Calculated properties

Formula & Space group & Case & Theory & Calculated smallest direct gap [eV] \\
\hline
Li2O(010) slab & Pnma & 6.2 Å thick layer & HSE06 hybrid DFT & 3.775 \\